{"formula": "Ba2NaO3", "sg": "Immm", "xc": "MACE-MPA-0 (machine-learned potential)", "bulk elastic modulus [GPa]": 49}
{"formula": "Ni5GaAs", "sg": "P4/mmm", "xc": "DFT (PBEsol)", "bulk elastic modulus [GPa]": 195}
{"formula": "Sc2Rh3In2", "sg": "R-3m", "xc": "MACE-MPA-0 (machine-learned potential)", "bulk elastic modulus [GPa]": 111}
{"formula": "BaCdCu2Zn", "sg": "I-4m2", "xc": "hybrid DFT (HSE06)", "bulk elastic modulus [GPa]": 43}